{"formula": "YScO₄", "sg": "No. 8", "case": "+2% isotropic strain within the (010) plane", "xc": "DFT (PBEsol)", "volume [Å³/atom]": 11.7}
{"formula": "Nb₂Pt", "sg": "No. 140", "case": "at p = 9 GPa", "xc": "DFT (PBEsol)", "lowest optical phonon at the zone centre (negative if imaginary) [cm⁻¹]": 88.55}
{"formula": "CdPbP₂", "sg": "No. 122", "xc": "DFT (PBEsol)", "bulk modulus [GPa]": 57}
{"formula": "ZnSnF6", "sg": "R-3", "xc": "HSE06+BSE", "binding energy of the lowest direct exciton [eV]": 1.396, "refractive index at 589 nm with excitons": 1.509}
{"formula": "W₂V₃C₅", "sg": "No. 187", "xc": "OFR2", "density of states within about 0.2 eV of the Fermi level [states/eV per atom]": 0.715}
{"formula": "PdAgO2", "sg": "Pmmm", "xc": "r2SCAN meta-GGA", "density of states within about 0.4 eV of the Fermi level [states/eV per atom]": 0.396}
{"formula": "MgBe₂Se₂S", "sg": "No. 9", "xc": "optB86b-vdW", "hole mass (harmonic mean over directions) [m_e]": 0.487, "energy of mixing from MgBe2Se3 and MgBe2S3 in the Cc structure [meV/atom]": -6.818}
{"formula": "B₅PAs₃Sb", "sg": "No. 160", "xc": "PET-OMat-S (machine-learned potential)", "bulk modulus [GPa]": 124}
{"formula": "Ag₂FeVS₄", "sg": "No. 38", "xc": "MACE-MPA-0 (machine-learned potential)", "remark": "not the ground state; doubtful", "elastic Debye temperature [K]": 171.1}
{"formula": "CsKCaBrI₃", "sg": "No. 44", "xc": "r2SCAN meta-GGA", "remark": "doubtful", "hole mass (harmonic mean over directions) [m_e]": 1.919}
{"formula": "N", "sg": "C2/c", "case": "at 4 GPa", "xc": "r²SCAN+D3(BJ)", "volume [Å³/atom]": 14.2}
{"formula": "SrNi₂Cd", "sg": "No. 166", "xc": "DFT (PBEsol)", "bulk modulus [GPa]": 62}
{"formula": "Ba2NiZnAs2", "sg": "P-6m2", "xc": "r²SCAN+rVV10", "volume [Å³/atom]": 25.0}
{"formula": "ordered Cs₀.₅Rb₀.₅Te", "sg": "No. 26", "xc": "HSE06 hybrid DFT", "calculated smallest direct gap [eV]": 1.840}
{"formula": "Hg₇Cu", "sg": "No. 69", "xc": "r2SCAN meta-GGA", "density of states within about 0.2 eV of the Fermi level [states/eV per atom]": 0.338}
{"formula": "In₄Al₃As₂Sb₅", "sg": "No. 160", "xc": "CAM-B3LYP", "calculated band gap [eV]": 2.37}